Calculated properties

compound  space group  case  functional  remark  result
clean IrO2(110)  -  recoil ejection of O from the surface, outermost surface O, 2-fold coordinated to Ir, one run after a 5.914 eV kick straight out along the normal, lateral cell area 1.20 nm², 0 K  r²SCAN molecular dynamics  -  kinetic energy of the O along the normal (at 6.71 fs) 4.22 eV; kinetic energy of the O along the normal (at 15.31 fs) 2.28 eV; kinetic energy of the O along the normal (at 27.45 fs) 1.04 eV; kinetic energy of the O along the normal (at 41.66 fs) 0.54 eV; kinetic energy of the O along the normal (at 65.66 fs) 0.31 eV
hydroxylated monoclinic HfO2(-111), with 2.3 terminal OH, 2.3 bridging OH and 2.3 H2O per nm²  -  C atom (bonded to H, N and C; one of 2 alike) of intact adsorbed pyridine, coverage 0.76 per nm²  PBEsol ΔSCF on r²SCAN+rVV10 geometries  its lab check passed, but had no case like this  core-level C 1s binding energy (from the vacuum level of the adsorbate-free surface, calibrated to one measured line) 291.03 eV
GeSi3  P-4m2  Ce on Si's site, an ordered alloy, on the 2g site with 2 Si + 2 Ge neighbours at a mean 2.38 Å  hybrid DFT (HSE06)  this method missed its lab check  highest stable charge 1 e; lowest stable charge -1 e
amorphous In-Ga oxide (In:Ga = 1:1)  -  O atom (bonded to 3 In; 2.61 Å from the defect) at an O vacancy (charge +2; the missing O was bonded to 2 In and 1 Ga; nearest metals In at 2.3 Å, In at 2.4 Å, Ga at 3.3 Å, In at 3.4 Å and In at 3.6 Å)  DFT (r2SCAN)  not checked against measurements; a learned potential made the glass; without the cell's charged background, about 0.2 eV higher per unit of positive charge; with the core hole its sign may differ  initial-state O 1s binding-energy shift (relative to its element's mean in the defect-free film) 0.08 eV; initial-state O 1s binding-energy shift (relative to the same atom without the defect) 0.37 eV
TiO2  I41/amd  anatase structure, in shear on (010) along [100], other stresses relaxed  DFT (r2SCAN)  past the first instability in r2SCAN  true shear stress (at 17.5% shear strain) 11.5 GPa; true shear stress (at 21% shear strain) 13.7 GPa; true shear stress (at 24.5% shear strain) 15.7 GPa; true shear stress (at 28% shear strain) 17.6 GPa; true shear stress (at 31.5% shear strain) 19.1 GPa; true shear stress (at 35% shear strain) 20.3 GPa
AlN  P63mc  interstitial H at the threading screw (c-type) dislocation, Burgers vector [0001], line along [0001], lowest core structure found, one defect per 10.0 Å of line  DFT (r2SCAN)  -  distance from H to its nearest atom (in the bulk, charge +1) 1.01 Å; Löwdin charge of H (in the bulk, charge +1) 0.25 e
the reaction Cu(acac)2(g) + 4 [AlH(CH3)2]2(g) → CuAl2(s) + 2 Al(acac)(CH3)2(g) + 4 Al(CH3)3(g) + 4 H2(g)  -  acac: acetylacetonate  optB88-vdW//rev-vdW-DF2  this method missed its lab check, putting depositions too far uphill  electronic reaction energy -2.72 eV; reaction free energy with each gas at 1 bar (200 °C) -6.19 eV; reaction free energy with each gas at 1 bar (300 °C) -6.85 eV; reaction free energy with each gas at 1 bar (400 °C) -7.52 eV
clean MgO(100)  -  band of the O-Si stretch of Si bonded to three C and O (one mode per cell) at the reacting site after the step SiMe3(NMe2) → SiMe3* + NMe2*, cell area 1.4 nm²  rev-vdW-DF2  such values missed their lab check in r2SCAN+rVV10; the product may have lower forms  harmonic wavenumber 708 cm-1
β-Si3N4(0001) functionalized with 6.0 Cl/nm² and 6.0 NH/nm²  -  recoil ejection of SiCl from the surface, SiCl given 33.22 eV along the outward surface normal as one unit, bound by 3 Si-N bonds, Si 1.80 Å beneath the top atom, 1.50 nm² cell, T = 0 K, one MD run, leaving fragment counted as the kicked atoms and any ligands that stayed on them, without those that detached  r²SCAN molecular dynamics  -  greatest force pulling the departing fragment back 9.02 eV/Å; rise of the departing fragment at the greatest force 1.04 Å
2H-tungsten diselenide  No. 194  nitrogen atom occupying a selenium lattice site neighboring an oxygen atom occupying a selenium lattice site, 2H polytype, at the measured lattice, charge -1, C3v symmetry, local vibrational mode: the 2nd highest of 5, 2-fold degenerate  DFT (PBEsol)  -  harmonic wavenumber 550 cm-1
V_C near the polar-face nitrided SiO2–4H-SiC interface  -  1.3 Å into the 4H-SiC from interface 1, the Si face, (0001), of 4H-SiC against nitrided SiO2, at a site bonded to 4 Si  hybrid DFT (HSE06)  one site in one model; shallow levels aren't counted; the defect moves or rebonds away from this site  stable charge with the Fermi level at the VBM of 4H-SiC 2 e; stable charge with the Fermi level at the CBM of 4H-SiC -2 e
elementary step CH3NCH* + * → CH3N* + CH* on Al-terminated NiAl(100)  -  -  r²SCAN+rVV10//rev-vdW-DF2  not checked against measurements  reaction energy (each species adsorbed separately) 0.03 eV
gaseous AlH2(NHMe)  -  name: dihydrido(methylamido)aluminium  binary-encounter-Bethe (BEB) theory on G0W0 levels//ωB97X-D3(BJ)  not checked against measurements  electron-impact ionization rate coefficient (Maxwellian electrons, kT = 2 eV) 2.8e-16 m³/s; electron-impact ionization rate coefficient (Maxwellian electrons, kT = 3 eV) 2.2e-15 m³/s; electron-impact ionization rate coefficient (Maxwellian electrons, kT = 5 eV) 1.4e-14 m³/s; electron-impact ionization rate coefficient (Maxwellian electrons, kT = 10 eV) 7.2e-14 m³/s
TiN(001)/amorphous Al2O3/TiN(001) with an excess of 5.2 O atoms nm⁻²  -  O atom (bonded to 1 Si at 1.71 Å and 2 Al at 2.00 Å; bonded to the added Si; 3.8 Å into the amorphous Al2O3 from the electrode's outer plane) at Si on Al's site (2.2 Å into the amorphous Al2O3 from the electrode's outer plane) in a stack  r²SCAN ΔSCF  atoms' shifts narrowly missed their lab check; one small model of the interface; the stack has a lower, rebuilt form; the oxide's binding energies are probably too high  core-level O 1s binding energy (from the Fermi level, calibrated to one measured line) 530.71 eV
an adlayer of Al(CH3) on Rh(100)  -  1.16 nm² cell  r²SCAN+rVV10//rev-vdW-DF2  not checked against measurements  mean formation energy per adsorbate (0.9 per nm², against Al(s), CH4(g) and H2(g)) -1.86 eV; mean formation energy per adsorbate (6.9 per nm², against Al(s), CH4(g) and H2(g)) -2.07 eV; mean formation energy per adsorbate (8.6 per nm², against Al(s), CH4(g) and H2(g)) -1.92 eV; mean formation energy per adsorbate (10.3 per nm², against Al(s), CH4(g) and H2(g)) -1.68 eV
bare hexagonal La2O3(0001)  -  C atom (bonded to 3 H and N; one of 6 alike) of intact adsorbed HfCp(NMe2)3, coverage 0.83 per nm²  HSE06 ΔSCF on r²SCAN+rVV10 geometries  its lab check passed, but had no case like this; a little less sure, as it converged slowly  core-level C 1s binding energy (from the vacuum level of the adsorbate-free surface, calibrated to one measured line) 290.21 eV
Sc–N bond cleavage in ScF2(H2O)-NHSc(OH)2(H2O) (a cluster model of ScN) by HF together with H3O⁺ in aqueous solution  -  3 additional explicit water molecules, 1 M preassociated etchant, incoming ligand binds to the metal first  ωB97M-V/SMD//B3LYP-D4  this method missed its lab check; the metal has fewer neighbors than in many solids, so may react far more easily than its film; the metal may hold too few waters; ωB97M-V's barriers on metals are below measured ones; forms with a further bridge, which can be much lower, were left out  Gibbs energy barrier at 25 °C (largest rise from the reactants or any minimum reached first) 59.0 kJ/mol; log10 of the Eyring rate per bond in s⁻¹ (25 °C, 1 mol/L of preassociated etchant) 2.5
the reaction O3* → O2* + O* on Ru(10-15) precovered with 2.2 tmm per nm²  -  1.35 nm² cell, tmm: trimethylenemethane  rev-vdW-DF2  this method missed its lab check on clean surfaces' barriers; the layer rearranges into a lower form than its reference; an adsorbed state may be short-lived; it may split as it lands; the layer has a lower arrangement that the search missed; the layer rearranges into a higher form than its reference, and a lower one may exist; the search may have missed a lower arrangement of the layer; the barrier may be far too high, as the top wasn't joined to the reactant; no saddle, as the path falls straight to the products; further bonds break past the saddle  energy of the proposed path's top above the separately adsorbed products 3.97 eV
gas-phase reaction AlMeCl2 + HF → AlFCl2 + CH4  -  -  transition-state theory on r²SCAN-D4//PBE0-D3(BJ)  not checked against measurements; the reactants first form a complex; the barrier from the reactants' complex may be much higher  log10 of the rate per molecule in s⁻¹ under 100 Pa of the co-reactant (200 °C) 5.8; log10 of the rate per molecule in s⁻¹ under 100 Pa of the co-reactant (300 °C) 5.2; log10 of the rate per molecule in s⁻¹ under 100 Pa of the co-reactant (400 °C) 4.8
wurtzite ZnO with Li on 16.7% of the cation sites and Ga on 16.7% of the cation sites  -  stress-free, one quasi-random Zn32Li8Ga8O48 cell, single domain  DFT (PBEsol)  not checked against measurements  piezoelectric constant e33 1.22 C/m²; piezoelectric constant e31 -0.55 C/m²; piezoelectric constant e15 -0.47 C/m²; piezoelectric constant e31,f of a clamped film -1.13 C/m²
beryllium in place of an ruthenium atom in amorphous Ru50Ta50  -  site-averaged  PBEsol on r²SCAN geometries  the same calculation in r2SCAN missed its lab check; a learned potential made the glass; only 2 sites gave a value; sites were chosen for an easy hop of the host's atom  activation energy of the vacancy hop relative to Ru's own (barrier difference less binding) 0.44 eV
beta-gallium(III) oxide  -  osmium atom occupying a gallium lattice site, charge +2, spin 3/2, on the Ga site with 6 O at a mean 2.00 Å, about Cs symmetry, nucleus: Ga with 4 O at 1.81 to 1.90 Å, 3.41 Å from the atom with the most spin, mean of 2 alike  DD-PBE0 on HSE06 geometries  the isotropic part lacks core polarization  isotropic ⁶⁹Ga hyperfine coupling a 11.9 MHz; axial ⁶⁹Ga hyperfine coupling b (A∥ = a + 2b) 1.54 MHz
OH-terminated amorphous InGaZnO4 (6.9 OH nm⁻²)  -  band of the O-H stretch of weakly hydrogen-bonded OH bonded to two Zn (one mode per cell) at the reacting site after the step O-H* + HfCl4 → O-HfCl3* + HCl, cell area 1.2 nm²  r²SCAN+rVV10  such values missed their lab check in r2SCAN+rVV10; one small patch, and a learned potential made the glass; the product may have lower forms; rough for a hydrogen-bonded group  anharmonic wavenumber (Morse estimate) 3518 cm-1
hydroxylated α-Al2O3(0001), with 15.3 bridging OH per nm²  -  Ru atom (in a molecule with no bond to the surface; bonded to 10 C) of intact adsorbed Ru(EtCp)2, coverage 0.73 per nm²  r²SCAN on r²SCAN+rVV10 geometries  -  Bader charge of Ru (ground state) 0.55 e; Bader charge of Ru (with the core hole, counting its charge) 0.35 e; adsorbate's gain of Bader electrons with the core hole (which overstates the charge transfer) 0.07
reaction Ni(iPr-amd)2* → Ni(CH3CH(CH2)NC(CH3)NCH(CH3)CH3)(iPr-amd)* + H* on Ni/Si-terminated NiSi(010) (axes b < a < c)  -  iPr-amd: N,N'-diisopropylacetamidinate  optB88-vdW//rev-vdW-DF2  the same calculation in rev-vdW-DF2 missed its lab check; the surface itself rearranges  activation barrier from the adsorbed reactant 1.22 eV; energy of the transition state relative to the gas-phase reactant -2.58 eV
amorphous Hf0.5Zr0.5O2 on amorphous SiO2  -  Hf atom (bonded to 6 O at 1.97 to 2.51 Å; 2.6 Å from the defect's centre; 0.7 Å into the amorphous Hf0.5Zr0.5O2 from the interface) at an O vacancy (charge +2; 2.7 Å into the amorphous Hf0.5Zr0.5O2 from the interface) in a stack  HSE06 ΔSCF  atoms' shifts narrowly missed their lab check; one small model of the interface; includes a wider rearrangement of the stack; atoms move off their sites; the frozen core made Hf's shifts 21% too large in test molecules  core-level Hf 4f binding-energy shift (relative to the mean line inside the amorphous Hf0.5Zr0.5O2 without the defect) 0.94 eV
HF-dosed α-cristobalite SiO2(101) (3.7 nm⁻² HF on a surface with 4.9 nm⁻² F)  -  recoil ejection of OSiF2(OH) from the surface, COM kick to OSiF2(OH) along the outward normal, E_recoil = 12.48 eV, 1 O-Si bond to slab, group's O at depth 2.60 Å from topmost atom, A_cell = 1.63 nm², T = 0 K, one run  r²SCAN molecular dynamics  -  magnetic moment within the OSiF2(OH)'s atomic spheres (at 11.8 fs) 0.00 μB; magnetic moment within the OSiF2(OH)'s atomic spheres (at 22.3 fs) 0.00 μB; magnetic moment within the OSiF2(OH)'s atomic spheres (at 36.19 fs) 0.00 μB; magnetic moment within the OSiF2(OH)'s atomic spheres (at 53.39 fs) 0.00 μB; magnetic moment within the OSiF2(OH)'s atomic spheres (at 80.6 fs) 0.41 μB; magnetic moment within the OSiF2(OH)'s atomic spheres (at 116.47 fs) 0.61 μB
clean Cu2O(111) surface  -  Si atom (bonded to 3 C and Cl) of intact adsorbed SiMe3Cl, at a coverage of 0.81/nm²  HSE06 ΔSCF on r²SCAN+rVV10 geometries  its lab check passed, but had no case like this; another termination may be more stable; the surface is metastable, as it has a lower form; includes a rearrangement of the slab; at best metastable, as a reacted form is lower; less sure, as electrons probably drifted into a level that the hole pulls down  core-level Si 2p3/2 binding energy (from the vacuum level of the adsorbate-free surface, calibrated to one measured line) 107.07 eV
reaction AlH3(N(CH3)3)* → AlH3* + N(CH3)3* on Al/Co-terminated CoAl(110) precovered with 17.6 Co per nm²  -  surface cell area 0.91 nm²  harmonic transition-state theory on RPBE//rev-vdW-DF2  may include the slab's own magnetism; an adsorbed state may be short-lived; it may split as it lands; the barrier may be far too high, as the path may not begin at the reactant's lowest pose; the path may rise further; only an estimate, as no saddle converged; may be too fast, as any rise to the separated fragments isn't counted; further bonds break past the saddle  log10 of the forward rate constant in s⁻¹ (200 °C) -24.4; log10 of the forward rate constant in s⁻¹ (300 °C) -18.0; log10 of the forward rate constant in s⁻¹ (400 °C) -13.5
initially bare 4H-SiC(11-20), after adsorbing 7.5 H per nm²  -  1.07 nm² cell  r²SCAN+rVV10  -  mean Bader charge before the modification (surface C bonded to 1 H of the added atoms) -2.77 e; mean Bader charge after the modification (surface C bonded to 1 H of the added atoms) -2.20 e; mean length of the intact back bonds to Si before the modification (surface C bonded to 1 H of the added atoms) 1.796 Å; mean length of the intact back bonds to Si after the modification (surface C bonded to 1 H of the added atoms) 1.873 Å
a shorted capacitor of polar (Pca21) Hf0.5Zr0.5O2 (001) between Ta-ended TaN(111) electrodes  -  8 cation planes thick, ordered alloy, rock-salt TaN strained to fit the film, abrupt single-domain model, polarization counted from cubic fluorite, with 1/2 F added for each outermost cation at its top interface  spin-polarized r²SCAN+rVV10 on geometries relaxed without spin  not checked against measurements; an electrode reconstructed  energy difference between the polarities (polarized up minus down) -0.06 J/m²
diamond-cubic Ge  Fd-3m  S on Ge's site, at the measured lattice, charge +1, Td symmetry, atom: the defect's S, with 4 Ge as neighbours  RPBE  the cell may be too small  single-atom (Einstein) wavenumber (stiffest axis, with all other atoms held, 64-site cell, one k-point) 202 cm-1